crystal  symmetry  method  result
Cu<sub>2</sub>U<sub>3</sub>Se<sub>7</sub>  P6<sub>3</sub>, hexagonal  r²SCAN  average Bader volume per Cu atom 13.5 Å3; average Bader volume per U atom 20.5 Å3; average Bader volume per Se atom 26.2 Å3
BaFeSi<sub>4</sub>O<sub>10</sub>  P4/nmm, tetragonal  r²SCAN+U  average Bader volume per Ba atom 24.9 Å3; average Bader volume per Fe atom 15.6 Å3; average Bader volume per Si atom 2.7 Å3; average Bader volume per O atom 17.6 Å3